With DD-RSH-CAM, we obtain for Bi on Si's site in 3C-SiC (F-43m) a nearest-neighbor Bi-C distance (charge state +1) of 2.12 Å and a Bi off-site displacement, q = +1 of 0.00 Å.